hexagonal intermetallic CaAu2In [No. 194], point defect Zn_In, 1 of 8 replaced / LDA (remark: doubtful: it includes the strain energy of another functional's geometry) / substitution energy: 0.4 eV
bixbyite Sc2O3, point defect Lu_Sc (site 1 of 2), 1 of 16 replaced / r2SCAN / substitution energy: 0.2 eV
TiMo3 [Fm-3m], Ta substituting for Ti, 1 in 8 / AM05 (remark: doubtful: it includes the strain energy of another functional's geometry) / substitution energy: 0.0 eV
SrSc2Te4 [P21/m], Ba substituting for Sr, 1 in 4 / HSE06 (remark: doubtful: it includes the strain energy of another functional's geometry) / substitution energy: -0.2 eV
NaCl-type MgSe, point defect Ca_Mg, 1 of 27 replaced / PBEsol / substitution energy: -1.4 eV
orthorhombic Ga8P7As [No. 42], point defect Sb_P (site 3 of 3), 1 of 14 replaced / PBEsol / substitution energy: 1.0 eV
2Ha-TaSe2, point defect I_Se, 1 of 16 replaced / r2SCAN+rVV10 (remark: doubtful: it includes the strain energy of another functional's geometry) / substitution energy: -0.1 eV
α-PbO2-type GeO2, point defect Be_Ge, 1 of 16 replaced / r2SCAN / substitution energy: 2.9 eV